Calculated properties

DD-r²SCANH with spin-orbit coupling predicts that WNbKO6 (space group P41, no. 76) has a calculated E_gap of 5.48 eV. HSE predicts that WCl6 (space group R-3) has a calculated E_gap of 2.64 eV. GGA-PBE gives BaFe2O3S (space group P-31m) a calculated E_gap of 1.36 eV. GW (G0W0 from HSE06) gives SnNaN (space group P63mc, no. 186) (start: HSE06) a calculated E_gap of 2.17 eV. HSE predicts that WK2Br6 (space group I4/m, no. 87) has a calculated E_gap of 1.27 eV. HSE predicts that Rb2CdO2 (space group Pbcn) has a calculated E_gap of 2.65 eV. HSE gives NbSeSCl2 (space group Cm, no. 8) a calculated E_gap of 2.04 eV. r²SCAN gives RhLuAs (space group P-62m, no. 189) a calculated E_gap of 0.00 eV. HSE gives AlHTe (space group P213, no. 198) a calculated E_gap of 3.62 eV. r²SCAN gives V2TiB2 (space group Pmc21, no. 26) a calculated E_gap of 0.00 eV. HSE gives ZrPdS2 (space group P3m1, no. 156) a calculated E_gap of 1.11 eV. Experiment gives GeO2 (P3121) a band gap of 6.6 eV (hexagonal, quartz type). HSE gives α-quartz GeO2 (space group P3121) a calculated E_gap of 5.46 eV. r²SCAN gives Hg3O(SO4) (space group R3m) (no spin) a calculated E_gap of 2.90 eV. HSE predicts that CsTlO2 (space group R-3m) has a calculated E_gap of 2.09 eV. HSE gives CsKCd2F6 (space group R32) a calculated E_gap of 5.39 eV. r²SCAN+rVV10 predicts that CoSCl (space group R3m, no. 160) has a calculated E_gap of 1.26 eV.